Computed values

Q: What does PET-OMat-S (machine-learned potential) give for LaPd$_{2}$Ge$_{2}$ (I4/mmm)?
A: The cell volume per atom is 20 Å³ per atom.

Q: What does CHGNet 0.3.0 (machine-learned potential) give for MnTi$_{2}$SnO$_{6}$ (R3)?
A: The cell volume per atom is 12 Å³ per atom.